Calculated properties

Compound & Space group & System & Theory & Remark & Result & experiment \\
\hline
WAl & P4/mmm & - & DFT (r2SCAN) & - & DOS within ~0.2 eV of E_F 0.507 states/eV per atom; Fermi-surface average of v_F 8.137 10⁵ m/s & - \\
plattnerite (lead dioxide) & - & ε_biax = +1.5% in the (110) plane & DFT (PBEsol) & - & calculated E_g 0.00 eV & unstrained PbO2 (β, P42/mnm): optical gap 1.7 eV \\
ZrTaPt & P4/nmm, #129 & - & PET-OMat-S (machine-learned potential) & without LO-TO splitting & highest optical phonon frequency at Γ 204 1/cm & - \\
K2CdSiSe4 & I-42m, #121 & - & PET-OMAD-S (machine-learned potential) & - & V/N 26.4 Å3/atom & - \\